DFT results

Task: estimate the PBEsol result for Nb-site Sc impurity at the mixed dislocation (b = 1/2⟨111⟩, character angle 71°) in Nb (#229) (1/2⟨111⟩(110) slip system, dislocation line along ⟨111⟩, one defect every 8.5 Å along the dislocation).
Answer: distance from Sc to its nearest atom (in the bulk) 2.89 Å and Löwdin charge of Sc (in the bulk) 0.32 e

Q: What does PBEsol give for Au-site Sc impurity at the 60° dislocation (b = 1/2⟨110⟩) in Au (#225) (1/2⟨110⟩(111) slip system, dislocation line along ⟨110⟩, one defect every 8.7 Å along the dislocation)?
A: The distance from Sc to its nearest atom (in the bulk) is 2.86 Å and the Löwdin charge of Sc (in the bulk) is 0.17 e.

Task: estimate the PBEsol result for Sc_Ta at the 1/2⟨111⟩ screw dislocation in Ta (#229) (dislocation with b = 1/2⟨111⟩ lying along ⟨111⟩, defect–image distance 8.5 Å along the line).
Answer: distance from Sc to its nearest atom (at the core) 2.82 Å, Löwdin charge of Sc (at the core) 0.27 e, distance of its best site from the core's centre 1.5 Å and excess Voronoi volume of its best site in the clean core 2.5 %